| Formula | Space group | System | Theory | Remark | Result |
|---|---|---|---|---|---|
| Mo2SeTe3 | P3m1 | neutral Te vacancy (site 1 of 3), 24-atom cell, from the pure elements | r2SCAN | doubtful: it includes the strain energy of another functional's geometry | energy of formation 2.53 eV |
| C49-TiSi2 | - | (0 0 1) facet, 5.4 Å film | PBEsol | doubtful: it includes the strain energy of another functional's geometry | surface energy γ 1.97 J/m² |
| InAlN2 | P3m1 | - | PBEsol | - | C44 62.07 GPa |
| Al4Cu | C2/m, No. 12 | - | PBE | - | lattice parameter along the a axis 9.198 Å; b lattice parameter 2.836 Å; lattice constant c 6.869 Å; calculated density 3.691 g/cm^3; average nearest-neighbor distance ⟨d_NN⟩ 2.692 Å; conventional unit cell angle β 120.6 deg |